Computed values

crystal, symmetry, functional, result
Au2SnF8, P-1, r2SCAN + spin-orbit coupling, spin-orbit-induced spin splitting in the valence band 0.00 meV; k-linear spin-splitting coefficient of the valence band 0.00 eV Å; energy separation of the spin-split conduction bands 0.00 meV; spin-splitting parameter α of the conduction band 0.00 eV Å
monoclinic Cd5(BO3)3Cl, "Cm, #8", r2SCAN + spin-orbit coupling, spin-orbit-induced spin splitting in the valence band 4 meV; energy separation of the spin-split conduction bands 0.00 meV
monoclinic Rb3Ac2ScS6, "C2/m, #12", r2SCAN + spin-orbit coupling, spin-orbit-induced spin splitting in the valence band 0.00 meV; k-linear spin-splitting coefficient of the valence band 0.00 eV Å; energy separation of the spin-split conduction bands 0.00 meV; spin-splitting parameter α of the conduction band 0.00 eV Å
monoclinic RbAc2NpO6(O2), "P2/m, #10", r2SCAN + spin-orbit coupling, spin-orbit-induced spin splitting in the valence band 0.00 meV; k-linear spin-splitting coefficient of the valence band 0.00 eV Å; energy separation of the spin-split conduction bands 0.00 meV; spin-splitting parameter α of the conduction band 0.00 eV Å
monoclinic Cd2Si(P2O7)2, "C2/c, #15", r2SCAN + spin-orbit coupling, spin-orbit-induced spin splitting in the valence band 0.00 meV; k-linear spin-splitting coefficient of the valence band 0.00 eV Å; energy separation of the spin-split conduction bands 0.00 meV; spin-splitting parameter α of the conduction band 0.00 eV Å
triclinic C9H19NO7, "P1, #1", r2SCAN + spin-orbit coupling, spin-orbit-induced spin splitting in the valence band 0.00 meV; energy separation of the spin-split conduction bands 0.00 meV
monoclinic CsAgP2O6, "P21/c, #14", r2SCAN + spin-orbit coupling, spin-orbit-induced spin splitting in the valence band 0.00 meV; k-linear spin-splitting coefficient of the valence band 0.00 eV Å; energy separation of the spin-split conduction bands 0.00 meV; spin-splitting parameter α of the conduction band 0.00 eV Å
NH6AsO4, I-42d, r2SCAN + spin-orbit coupling, spin-orbit-induced spin splitting in the valence band 9 meV; energy separation of the spin-split conduction bands 0.00 meV
cubic Cs2RbScF6, "Fm-3m, #225", r2SCAN + spin-orbit coupling, spin-orbit-induced spin splitting in the valence band 0.00 meV; k-linear spin-splitting coefficient of the valence band 0.00 eV Å; energy separation of the spin-split conduction bands 0.00 meV; spin-splitting parameter α of the conduction band 0.00 eV Å
orthorhombic Rb2Li14Pd3O14, "Immm, #71", r2SCAN + spin-orbit coupling, spin-orbit-induced spin splitting in the valence band 0.00 meV; k-linear spin-splitting coefficient of the valence band 0.00 eV Å; energy separation of the spin-split conduction bands 0.00 meV; spin-splitting parameter α of the conduction band 0.00 eV Å
orthorhombic gallium(III) molybdate, "Pbcn, #60", r2SCAN + spin-orbit coupling, spin-orbit-induced spin splitting in the valence band 0.00 meV; k-linear spin-splitting coefficient of the valence band 0.00 eV Å; energy separation of the spin-split conduction bands 0.00 meV; spin-splitting parameter α of the conduction band 0.00 eV Å
Ca3In2Si3O12, Ia-3d, r2SCAN + spin-orbit coupling, spin-orbit-induced spin splitting in the valence band 0.00 meV; k-linear spin-splitting coefficient of the valence band 0.00 eV Å; energy separation of the spin-split conduction bands 0.00 meV; spin-splitting parameter α of the conduction band 0.00 eV Å
CuAlBrCl3, P1, r2SCAN + spin-orbit coupling, spin-orbit-induced spin splitting in the valence band 0.00 meV; energy separation of the spin-split conduction bands 0.00 meV
orthorhombic C7H7CuINO, "P212121, #19", r2SCAN + spin-orbit coupling, spin-orbit-induced spin splitting in the valence band 0.00 meV; energy separation of the spin-split conduction bands 0.00 meV
monoclinic Li2B12H12, "P21/c, #14", r2SCAN + spin-orbit coupling, spin-orbit-induced spin splitting in the valence band 0.00 meV; k-linear spin-splitting coefficient of the valence band 0.00 eV Å; energy separation of the spin-split conduction bands 0.00 meV; spin-splitting parameter α of the conduction band 0.00 eV Å
triclinic C5H6N4, "P-1, #2", r2SCAN + spin-orbit coupling, spin-orbit-induced spin splitting in the valence band 0.00 meV; k-linear spin-splitting coefficient of the valence band 0.00 eV Å; energy separation of the spin-split conduction bands 0.00 meV; spin-splitting parameter α of the conduction band 0.00 eV Å
tetragonal Hf3GeO8, "I-42m, #121", r2SCAN + spin-orbit coupling, spin-orbit-induced spin splitting in the valence band 0.00 meV; energy separation of the spin-split conduction bands 140 meV
monoclinic CsGaCr2O8, "C2/m, #12", r2SCAN + spin-orbit coupling, spin-orbit-induced spin splitting in the valence band 0.00 meV; k-linear spin-splitting coefficient of the valence band 0.00 eV Å; energy separation of the spin-split conduction bands 0.00 meV; spin-splitting parameter α of the conduction band 0.00 eV Å
rhombohedral NaInCl3, "R3, #146", r2SCAN + spin-orbit coupling, spin-orbit-induced spin splitting in the valence band 2 meV; energy separation of the spin-split conduction bands 0.00 meV; spin-splitting parameter α of the conduction band 0.06 eV Å
BiSb3Te6, R-3m, r2SCAN + spin-orbit coupling, spin-orbit-induced spin splitting in the valence band 0.00 meV; k-linear spin-splitting coefficient of the valence band 0.00 eV Å; energy separation of the spin-split conduction bands 0.00 meV; spin-splitting parameter α of the conduction band 0.00 eV Å
Rb5NbS4F2, Amm2, r2SCAN + spin-orbit coupling, spin-orbit-induced spin splitting in the valence band 0.00 meV; energy separation of the spin-split conduction bands 0.00 meV
tetragonal CuGa2AsSe2, "I-4m2, #119", r2SCAN + spin-orbit coupling, spin-orbit-induced spin splitting in the valence band 1 meV; k-linear spin-splitting coefficient of the valence band 0.28 eV Å; energy separation of the spin-split conduction bands 1 meV; spin-splitting parameter α of the conduction band 0.36 eV Å
orthorhombic CdPt3O6, "Cmmm, #65", r2SCAN + spin-orbit coupling, spin-orbit-induced spin splitting in the valence band 0.00 meV; k-linear spin-splitting coefficient of the valence band 0.00 eV Å; energy separation of the spin-split conduction bands 0.00 meV; spin-splitting parameter α of the conduction band 0.00 eV Å
Ti(H2PO4)(PO4), P21/c, r2SCAN + spin-orbit coupling, spin-orbit-induced spin splitting in the valence band 0.00 meV; k-linear spin-splitting coefficient of the valence band 0.00 eV Å; energy separation of the spin-split conduction bands 0.00 meV; spin-splitting parameter α of the conduction band 0.00 eV Å
tetragonal Tl4HgCl4, "I4/m, #87", r2SCAN + spin-orbit coupling, spin-orbit-induced spin splitting in the valence band 0.00 meV; k-linear spin-splitting coefficient of the valence band 0.00 eV Å; energy separation of the spin-split conduction bands 0.00 meV; spin-splitting parameter α of the conduction band 0.00 eV Å
trigonal KPbBiBr6, "P-31c, #163", r2SCAN + spin-orbit coupling, spin-orbit-induced spin splitting in the valence band 0.00 meV; k-linear spin-splitting coefficient of the valence band 0.00 eV Å; energy separation of the spin-split conduction bands 0.00 meV; spin-splitting parameter α of the conduction band 0.00 eV Å
C20H14ClNO2, P-1, r2SCAN + spin-orbit coupling, spin-orbit-induced spin splitting in the valence band 0.00 meV; k-linear spin-splitting coefficient of the valence band 0.00 eV Å; energy separation of the spin-split conduction bands 0.00 meV; spin-splitting parameter α of the conduction band 0.00 eV Å
orthorhombic Cs2Na2ZrTe4, "C222, #21", r2SCAN + spin-orbit coupling, spin-orbit-induced spin splitting in the valence band 6 meV; k-linear spin-splitting coefficient of the valence band 0.13 eV Å; energy separation of the spin-split conduction bands 0.00 meV; spin-splitting parameter α of the conduction band 0.09 eV Å
triclinic C8H5FeNO2S, "P-1, #2", r2SCAN + spin-orbit coupling, spin-orbit-induced spin splitting in the valence band 0.00 meV; k-linear spin-splitting coefficient of the valence band 0.00 eV Å; energy separation of the spin-split conduction bands 0.00 meV; spin-splitting parameter α of the conduction band 0.00 eV Å
orthorhombic zinc monoxide, "Pnma, #62", r2SCAN + spin-orbit coupling, spin-orbit-induced spin splitting in the valence band 0.00 meV; k-linear spin-splitting coefficient of the valence band 0.00 eV Å; energy separation of the spin-split conduction bands 0.00 meV; spin-splitting parameter α of the conduction band 0.00 eV Å
monoclinic C2H4LiO5P, "P21/c, #14", r2SCAN + spin-orbit coupling, spin-orbit-induced spin splitting in the valence band 0.00 meV; k-linear spin-splitting coefficient of the valence band 0.00 eV Å; energy separation of the spin-split conduction bands 0.00 meV; spin-splitting parameter α of the conduction band 0.00 eV Å
Fr5Rb3H8, R-3m, r2SCAN + spin-orbit coupling, spin-orbit-induced spin splitting in the valence band 0.00 meV; k-linear spin-splitting coefficient of the valence band 0.00 eV Å; energy separation of the spin-split conduction bands 0.00 meV; spin-splitting parameter α of the conduction band 0.00 eV Å